Within strained cells' levels (r2SCAN, without spin-orbit coupling), In1 Se4 Tl3 [I$\bar{4}$2m, #121] (temperature: 600, bands: hse06, carriers: electrons, doping: 19) is found to have an electron DP constant of 1.2 eV.
Within strained cells' levels (r2SCAN, without spin-orbit coupling), Ag2CdGeTe4 [I-4] (temperature: 600, bands: hse06, carriers: electrons, doping: 19) is found to have an electron DP constant of 4.9 eV.
Rh1 Sb1 Te1 [P2$_1$3, #198] (temperature: 600, bands: hse06, carriers: electrons, doping: 19) was studied in strained cells' levels (r2SCAN, without spin-orbit coupling), where its electron DP constant equals 2.4 eV.
Within strained cells' levels (r2SCAN, without spin-orbit coupling), In4 S3 [Pnnm, #58] (temperature: 300, bands: hse06, carriers: electrons, doping: 19) is found to have an electron DP constant of 2.0 eV.
Within strained cells' levels (r2SCAN, without spin-orbit coupling), Mo1 Na1 O2 [P$\bar{1}$, #2] (temperature: 900, bands: hse06, carriers: electrons, doping: 19) is found to have an electron DP constant of 1.4 eV.
mercury(II) sulfide [C2/c, #15] (temperature: 600, bands: hse06, carriers: electrons, doping: 19) was studied in strained cells' levels (r2SCAN, without spin-orbit coupling), where its electron DP constant equals 2.8 eV.
Within strained cells' levels (r2SCAN, without spin-orbit coupling), Bi1 S4 Tl1 [P4/nbm, #125] (temperature: 900, bands: hse06, carriers: electrons, doping: 19) is found to have an electron DP constant of 2.8 eV.
Cd1 Mg2 O3 [P$\bar{3}$m1, #164] was studied in strained cells' levels (r2SCAN, without spin-orbit coupling), where its electron DP constant equals 4.0 eV.
As1 Ba1 Ge1 Sb1 Sn1 [P4$_2$, #77] (temperature: 300, bands: hse06, carriers: electrons, doping: 19) was studied in strained cells' levels (r2SCAN, without spin-orbit coupling), where its electron DP constant equals 0.8 eV.
Within strained cells' levels (r2SCAN, without spin-orbit coupling), ordered SnTe$_{0.25}$Se$_{0.75}$ [Pm, #6] (temperature: 900, bands: hse06, carriers: electrons, doping: 19) is found to have an electron DP constant of 3.1 eV.
Within strained cells' levels (r2SCAN, without spin-orbit coupling), schafarzikite-type MgSb$_2$O$_4$ (temperature: 900, bands: hse06, carriers: electrons, doping: 19) is found to have an electron DP constant of 3.8 eV.
As1 Sb1 Zn1 [P4$_1$2$_1$2, #92] (temperature: 600, bands: hse06, carriers: electrons, doping: 19) was studied in strained cells' levels (r2SCAN, without spin-orbit coupling), where its electron DP constant equals 3.3 eV.
Within strained cells' levels (r2SCAN, without spin-orbit coupling), Ga1 N2 O1 P1 [P2$_1$, #4] (temperature: 300, bands: hse06, carriers: electrons, doping: 19) is found to have an electron DP constant of 4.4 eV.